Computed values

Compound & Symmetry & Functional & Remark & Formation enthalpy [eV atom⁻¹] \\
\hline
NaCuIn2Se4 & Aem2 & r²SCAN & - & -0.72 \\
CrRu8 & I4/mmm & MACE-MPA-0 (machine-learned potential) & - & 0.11 \\
PdPt$_{3}$S$_{8}$ & R-3m & rMS-RPBEl & doubtful: it includes the strain energy of another functional's geometry & -0.21 \\
TaCa$_{2}$ScO$_{6}$ & Fm-3m & HSE06 & - & -3.23 \\